Simulation summary

Formula  Symmetry  Case  Theory  Remark  Result
titanium trialuminide (Al3Ti)  I4/mmm, No. 139  vacancy-N pair (V_Ti–N_i), Strukturbericht D0_22  r²SCAN  -  defect relaxation volume (256-site supercell) -0.1 Å^3; shortest defect–Al distance 1.91 angstrom; N–vacancy-centre distance 1.88 angstrom
Ti(0001)-supported Mn2 cluster  -  lowest-energy structure found, unreacted with the surface  r2SCAN+rVV10  this method missed its lab check; the slab's magnetism may be an artefact; its magnetic state differs between methods  island binding energy per atom with respect to well-separated adatoms (> 0 if bound) 0.07 eV; energy to remove one atom from the cluster as an isolated adatom 0.13 eV; per-atom atomisation energy of the adsorbed cluster into gas-phase atoms, leaving the clean slab 3.15 eV
In-Ga-Zn oxide (amorphous, 3:2:1 metal atomic ratio)  -  O atom (bonded to 2 In, 1 Ga and 1 Zn; to 3 In and 1 Zn without the defect; 3.38 Å from the defect) at interstitial H (charge +1; as a hydroxyl; nearest metals Ga at 2.5 Å, In at 2.6 Å, Ga at 2.6 Å, In at 2.7 Å and In at 2.8 Å)  LAK on r2SCAN geometries  such values missed their lab check; a learned potential made the glass  oxygen-17 quadrupolar coupling C_Q 1.52 MHz
Al2O3 on In0.5Ga0.5As(001) with cation termination  -  In atom (bonded to 1 O at 2.37 Å, 2 As at 2.77 to 2.79 Å and 1 Al at 2.79 Å; 1.4 Å from the defect's centre; 0.1 Å into the amorphous Al2O3 from the interface) at an O vacancy (charge 0; 0.8 Å into the amorphous Al2O3 from the interface) in a stack  PBEsol ΔSCF on HSE06 geometries  atoms' shifts narrowly missed their lab check; one small model of the interface; the alloy is an ordered stand-in; atoms move off their sites  defect-induced shift in the In 3d binding energy of the same atom -0.40 eV; initial-state component of the In 3d CLS vs. the same atom in the defect-free cell -0.41 eV; final-state (screening) contribution to the In 3d binding energy shift relative to the same atom in the defect-free structure 0.01 eV
hexagonal lanthanum(III) oxide  -  vacancy-Ge pair (V_O–Ge_La), charge 0, spin 1/2, on the O site with 4 La at a mean 2.39 Å, about Cs symmetry, nucleus: O with 4 La at 2.32 to 2.57 Å, part of the defect, 3.39 Å from the atom with the most spin  DD-PBE0 on HSE06 geometries  this charge is never the stable one  ¹⁷O isotropic hyperfine coupling constant -6.08 MHz; electron–nuclear dipolar coupling constant T for ¹⁷O (A∥ = A_iso + 2T) -2.18 MHz; ¹⁷O quadrupolar coupling constant CQ -1.40 MHz; spin density integrated over the atom's Voronoi cell 0.026 electrons
a-InGaZnO4 model prepared by cooling at 3 K/ps  -  Ga atom (bonded to 4 O; 3.30 Å from the defect) at an O vacancy (charge 0; the missing O was bonded to 1 In, 1 Ga and 1 Zn; nearest metals Zn at 1.5 Å, In at 1.6 Å, Ga at 2.6 Å, Ga at 3.3 Å and In at 3.7 Å)  r²SCAN  such values missed their lab check; a learned potential made the glass  ⁷¹Ga quadrupole coupling C_Q (eQV_zz/h) 23.6 MHz; ηQ 0.39
gaseous ZnEt2(NHMe2)  -  name: (dimethylamine)diethylzinc  binary-encounter-Bethe (BEB) theory on G0W0 levels//ωB97X-D3(BJ)  not checked against measurements  electron-impact TICS at 10 eV 0.533 Å²; electron-impact TICS at 12 eV 1.32 Å²; electron-impact TICS at 15 eV 3.73 Å²; electron-impact TICS at 20 eV 8.83 Å²; electron-impact TICS at 30 eV 16.4 Å²; electron-impact TICS at 50 eV 22.8 Å²
unsupported ultrathin film of rutile-phase GeO2 (P42/mnm) consisting of 6 cation planes parallel to (110)  -  p(2×1), clean surfaces, 2 substitutional N at O sites with 1 O vacancy per 36 Å² cell, dopants in the second cation layer from the surface  r2SCAN+rVV10  this method missed its lab check  segregation energy relative to dopants at the film center (negative when segregation is favored) -0.239 eV per N
wurtzite gallium(III) nitride  P6_3mc, No. 186  N-Sc pair (N_i–Sc_Ga), μ_tot(q = +2) = 1 μB, μ_tot(q = +1) = 2 μB  r²SCAN  one charge would lose its carrier to a band; such values missed their lab check  accepting-mode phonon energy ħΩ for charge state +2, along the +2/+1 configuration coordinate 38 meV; Franck–Condon shift dFC in charge state +1, from the geometry of charge state +2 1.45 eV; Huang-Rhys parameter for charge state +1, from the relaxed geometry of charge state +2 25; accepting-mode phonon energy ħΩ for charge state +1, along the +2/+1 configuration coordinate 57 meV
amorphous HfO2 with 6.7 F atoms/nm²  -  F atom (bonded to 2 Hf of the surface) of reacted XeF2 (split into Xe (with no bond to the surface) and 2 × F (on Hf)), surface coverage 0.84 nm⁻²  r2SCAN ΔSCF on r2SCAN+rVV10 geometries  not checked against measurements; one small patch, and a learned potential made the glass; the surface is metastable, as it has a lower form; other products may be lower  EB(F 1s) − EB(F 1s, F bonded to Xe in XeF2 gas) 0.22 eV; initial-state term of ΔEB(F 1s) relative to F attached to Xe in XeF2 gas 1.25 eV; final-state component ΔE_final of the F 1s shift from F bonded to Xe in XeF2 gas -1.03 eV
Si(111) surface whose outermost atoms are each bonded to one terminal H  -  ordered monolayer of the alkene C13H27N (Si-H* + R-CH=CH2 → Si-CH2CH2R*, R = 11-aminoundecyl), surface density 5.21 molecules per nm², 2 in each cell  BEEF-vdW on rev-vdW-DF2 geometries  not checked against measurements  grafting energy per molecule from the vapour onto the ungrafted surface (favourable when negative) -0.74 eV
hydroxylated α-Al2O3(0001), with 15.3 bridging OH per nm²  -  band of the torsion of OH bonded to Hf (one mode per cell) at the reacting site before the step O-H* + O-Hf(OH)3* → (O)2Hf(OH)2* + H2O (earlier: HfCl4 binds at O-H and loses Cl as HCl, then H2O replaces the grafted group's Cl with OH, releasing HCl (three times)), 1.4 nm² cell  rev-vdW-DF2  not checked against measurements; less sure, as it couples to atoms that were held  surface-normal component of the infrared intensity per cell 27 km/mol
Ti grain-boundary diffusion in the (11-22)[1-100] symmetric tilt GB of HCP Ru  -  -  r²SCAN  this method missed its lab check  excess energy of Ti on a substitutional site over the most favorable Ti configuration there 0.00 eV; energy of the Ti–vacancy pair on the Ru lattice sites above the Ti ground-state configuration there 2.13 eV
porous organosilicate glass (SiCOH) with two methyl groups to three Si (modelled as Si27C18O45H54)  -  reaction Si-CH3 + CH3OH → Si-OCH3 + CH4 of one molecule with one Si-CH3 bond, at one 1.84 Å bond picked as typical, with the attacked Si bonded to 3 O and 1 C, and the leaving C to 3 H and 1 Si at angles of 111°, 111° and 111° to the bond  r2SCAN on r2SCAN+rVV10 geometries  barely checked against measurements; the glass is a bond-switching model; probably about 0.2 eV too low, to judge by coupled cluster on molecules  transition-state energy relative to the gas-phase molecule and pristine glass 1.88 eV; ETS − E(lowest state of the molecule beside the bond) 2.12 eV
Mo2C  Pbcn  S trapped at a vacancy of C, S next to 6 Mo  RPBE on rescaled r2SCAN geometries  not checked against measurements; the lowest interstitial has a host atom off its site, which may take a high barrier to reach; in the undisturbed crystal it would dissolve less, bind to vacancies more strongly and perhaps move faster  binding energy Eb between the vacancy and the S interstitial (zero-point vibrations omitted, positive if binding is favourable) 1.98 eV; Eb(S–vacancy) for interstitial S (positive = bound, incl. r²SCAN ZPE) 1.98 eV
CoCl2(10-14) with one added CoCl2 unit  -  reaction Co(THF)* + THF(g) → Co(THF)2* at the added Co atom (originally bonded to 4 Cl), 1.49 nm² cell  rev-vdW-DF2//r2SCAN+rVV10  not checked against measurements; its electronic state is in doubt  ΔE_rxn for the ligand-uptake step -0.77 eV